Crystal  Symmetry  Functional  Result  observed
UNiBaS4  P-1  r²SCAN shifted to the HSE06 gap  refractive index at 589 nm (at 17° from a) 2.96; refractive index at 589 nm (at 43° from b) 3.19; refractive index at 589 nm (at 41° from c) 3.05  -
CuCa2Li7N4  Imm2  r²SCAN shifted to the HSE06 gap  refractive index at 589 nm (along a) 2.77; refractive index at 589 nm (along b) 2.47; refractive index at 589 nm (along c) 2.48  -
indium(III) phosphate (InPO4)  Pnma  r²SCAN shifted to the HSE06 gap  refractive index at 589 nm (along a) 1.70; refractive index at 589 nm (along b) 1.73; refractive index at 589 nm (along c) 1.71  InPO4 (orthorhombic, Cmcm): refractive index 1.608 (least principal value), refractive index 1.623 (greatest principal value)
Pb3Sb2Te2S4  R-3m  r²SCAN+rVV10 shifted to the HSE06 gap  refractive index at 589 nm (across c) 5.95; refractive index at 589 nm (along c) 5.41  -
Rb2Sn2Ge2O7  P-3m1  r²SCAN shifted to the HSE06 gap  refractive index at 589 nm (across c) 2.00; refractive index at 589 nm (along c) 1.87  -
V4O3F9  P1  r²SCAN+U shifted to the HSE06 gap  refractive index at 589 nm (at 33° from a) 1.95; refractive index at 589 nm (at 49° from b) 2.01; refractive index at 589 nm (at 41° from b) 2.27  -
Sn3As2S6  P-3  r²SCAN+rVV10 shifted to the HSE06 gap  refractive index at 589 nm (across c) 3.85; refractive index at 589 nm (along c) 3.65  -
VKS2  C2/c  r²SCAN+rVV10 shifted to the HSE06 gap  refractive index at 589 nm (at 29° from c) 2.33; refractive index at 589 nm (at 61° from c) 2.62; refractive index at 589 nm (at 29° from b) 4.06  -
Au(BF4)F  P4/n  r²SCAN shifted to the HSE06 gap  refractive index at 589 nm (across c) 1.56; refractive index at 589 nm (along c) 3.47  -
ZrPdSe2  P21/c  r²SCAN+rVV10 shifted to the HSE06 gap  refractive index at 589 nm (along b) 3.89; refractive index at 589 nm (nearly perpendicular to the bc plane) 3.44; refractive index at 589 nm (at 9° from c) 4.52  -
C8H7BrO2Ru  P-1  r²SCAN+rVV10 shifted to the HSE06 gap  refractive index at 589 nm (at 36° from b) 1.84; refractive index at 589 nm (at 29° from c) 1.89; refractive index at 589 nm (at 18° from a) 2.03  -
SnCuYTe3  P21/m  r²SCAN+rVV10 shifted to the HSE06 gap  refractive index at 589 nm (nearly perpendicular to the ab plane) 4.53; refractive index at 589 nm (at 8° from a) 4.41; refractive index at 589 nm (along b) 5.51  -
C15H13KN2OS2  P-1  r²SCAN+rVV10 shifted to the HSE06 gap  refractive index at 589 nm (perpendicular to the bc plane) 1.67; refractive index at 589 nm (at 18° from c) 1.94; refractive index at 589 nm (at 7° from b) 2.21  -
La2(C4O4)(SO4)2·4H2O  P21/c  r²SCAN+rVV10 shifted to the HSE06 gap  refractive index at 589 nm (along b) 1.70; refractive index at 589 nm (at 24° from a) 1.74; refractive index at 589 nm (at 52° from c) 1.82  -
PaIn3Pb2Te6  C2/m  r²SCAN+rVV10 shifted to the HSE06 gap  refractive index at 589 nm (along b) 4.14; refractive index at 589 nm (perpendicular to the ab plane) 4.23; refractive index at 589 nm (along a) 4.25  -
CdMoO6P  P21/c  r²SCAN+U shifted to the HSE06 gap  refractive index at 589 nm (at 21° from c) 1.97; refractive index at 589 nm (at 40° from a) 2.02; refractive index at 589 nm (along b) 2.05  -